Simulation summary

- ordered TiSi0.75Ge0.25 [P2/m], Al_Si defect (site 2 of 3), 8.33% Al-doped, at a (001) biaxial strain of -1% (ordered structure's axes): PBE electronic density of states near the Fermi level (within about 0.4 eV) 0.612 states/eV per atom
- ordered Si0.5Ge0.125Sn0.375 [P2], As_Sn defect (next to 2 Si and 2 Sn), sublattice concentration 1/12: PBE (remark: doubtful) electronic density of states near the Fermi level (within about 0.4 eV) 0.151 states/eV per atom
- S4 V1 W1 [P-6m2], P_S defect (next to 3 W), 6.25% P-doped: PBE+D3(BJ) electronic density of states near the Fermi level (within about 0.4 eV) 0.408 states/eV per atom, spin polarization P close to the Fermi level -19.27 %, total magnetic moment per cell 3.026 Bohr magnetons, largest atomic spin magnetic moment 0.726 Bohr magnetons
- Au1 Cu1 Ni4 Sn2 [R-3m], neutral V_Au defect, 32 atoms per supercell: PBE electronic density of states near the Fermi level (within about 0.4 eV) 0.555 states/eV per atom
- In1 Sn1 Ta6 [Pm-3], neutral In_Ta defect, 32 atoms per supercell: PBE electronic density of states near the Fermi level (within about 0.4 eV) 0.886 states/eV per atom
- Al1 Fe3 [Fm-3m], neutral V_Fe defect (next to 8 Fe), 32 atoms per supercell: PBE electronic density of states near the Fermi level (within about 0.4 eV) 0.883 states/eV per atom, spin polarization P close to the Fermi level -38.76 %, total magnetic moment per cell 46.92 Bohr magnetons, largest atomic spin magnetic moment 2.464 Bohr magnetons
- C3 Ge1 Si4 [Pmm2], Al_Si defect (next to 2 C), sublattice concentration 1/16: LDA electronic density of states near the Fermi level (within about 0.4 eV) 0.071 states/eV per atom
- α-Zr [P63/mmc], neutral Zr interstitial, 36-atom cell: LAK electronic density of states near the Fermi level (within about 0.4 eV) 0.891 states/eV per atom
- La3Rh3Sn2Sb [Amm2]: r²SCAN electronic density of states near the Fermi level (within about 0.4 eV) 0.435 states/eV per atom
- C1 Ge1 Si2 [Cm]: PBEsol electronic density of states near the Fermi level (within about 0.4 eV) 0.149 states/eV per atom, ΔH_mix relative to SiGe (P63mc) and SiC (P63mc) 401.1 meV per atom
- Cl2 Sb2 W1 Zr1 [P-6m2], Se_Cl defect, 12.5% Se-doped: PBE (remark: doubtful: the cells may differ in a second way, such as a distortion that only some of them made, so their differences needn't come from the stated change) electronic density of states near the Fermi level (within about 0.4 eV) 0.470 states/eV per atom
- MgLuIn3Ga3 [P-4m2], neutral Mg vacancy, 32-atom cell: PBEsol electronic density of states near the Fermi level (within about 0.4 eV) 0.454 states/eV per atom
- As2 Pd2 Sr1 [P4/mmm]: AM05+SOC electronic density of states near the Fermi level (within about 0.4 eV) 0.428 states/eV per atom
- ordered In0.5Ga0.5Te [Pm], Cd_In defect (site 1 of 3), 8.33% Cd-doped: r²SCAN electronic density of states near the Fermi level (within about 0.4 eV) 0.356 states/eV per atom
- ordered W0.5Mo0.5Al5 [P312], neutral Mo_Al defect (site 2 of 5), 48 atoms per supercell: PBEsol electronic density of states near the Fermi level (within about 0.4 eV) 0.269 states/eV per atom
- C1 N5 Zr6 [P2/m], neutral V_Zr defect (site 2 of 4), 24 atoms per supercell: PBEsol electronic density of states near the Fermi level (within about 0.4 eV) 0.243 states/eV per atom
- C1 N1 Ta4 [P-3m1]: SCAN electronic density of states near the Fermi level (within about 0.4 eV) 0.346 states/eV per atom
- InAl3N2As2 [Pm]: LDA electronic density of states near the Fermi level (within about 0.4 eV) 0.139 states/eV per atom
- C1 Si3 Sn2 [P3m1]: LAK electronic density of states near the Fermi level (within about 0.4 eV) 0.101 states/eV per atom
- Al10 Mo1 Nb1 [P312], neutral V_Al defect (site 5 of 5), 36 atoms per supercell: PBEsol electronic density of states near the Fermi level (within about 0.4 eV) 0.514 states/eV per atom
- Ge4 Si1 Sn1 [P3m1], neutral Sn_Ge defect (next to 3 Ge and 1 Sn), 24 atoms per supercell: PBEsol electronic density of states near the Fermi level (within about 0.4 eV) 0.084 states/eV per atom
- As2 Zr1 [Pnma], Bi_As defect (7-fold site), sublattice concentration 1/16: PBE electronic density of states near the Fermi level (within about 0.4 eV) 0.211 states/eV per atom
- ordered Ta0.5Nb0.5N [Imm2], C_N defect (next to 4 Nb and 2 Ta), sublattice concentration 1/16: PBE (remark: doubtful) electronic density of states near the Fermi level (within about 0.4 eV) 0.168 states/eV per atom
- 3R-CaSi2 [R-3m], neutral Ca vacancy, 48-atom cell: r²SCAN (remark: doubtful: the average over energy may be far from the value at the Fermi level itself, and can even change the other way) electronic density of states near the Fermi level (within about 0.4 eV) 0.120 states/eV per atom
- L21 Ni2MgSn: r²SCAN electronic density of states near the Fermi level (within about 0.4 eV) 0.517 states/eV per atom
- Pt3 S1 Se4 Te1 [Cm], I_Se defect (site 1 of 4), sublattice concentration 1/12: r2SCAN+D3(BJ) electronic density of states near the Fermi level (within about 0.4 eV) 0.277 states/eV per atom
- Cu3 Mg2 Zn1 [R-3m], In_Zn defect, sublattice concentration 1/4: PW91 (remark: doubtful) electronic density of states near the Fermi level (within about 0.4 eV) 0.376 states/eV per atom
- Pd2 Si1 [P31m], neutral Pd_Si defect (site 1 of 2), 27 atoms per supercell: PBEsol electronic density of states near the Fermi level (within about 0.4 eV) 0.344 states/eV per atom
- Cu1 Sb1 Sr1 [P63/mmc]: LDA (remark: doubtful: the average over energy may be far from the value at the Fermi level itself, and can even change the other way) electronic density of states near the Fermi level (within about 0.4 eV) 0.206 states/eV per atom
- filled skutterudite LaFe4P12, neutral V_Fe defect, 34 atoms per supercell: LDA (remark: doubtful: the average over energy may be far from the value at the Fermi level itself, and can even change the other way) electronic density of states near the Fermi level (within about 0.4 eV) 0.241 states/eV per atom
- ordered Si0.5Ge0.3Sn0.2 [R3m], Sb_Sn defect (next to 4 Si), 25% Sb-doped: PBEsol electronic density of states near the Fermi level (within about 0.4 eV) 0.222 states/eV per atom
- YAuCu4 [F-43m]: PBE electronic density of states near the Fermi level (within about 0.4 eV) 0.489 states/eV per atom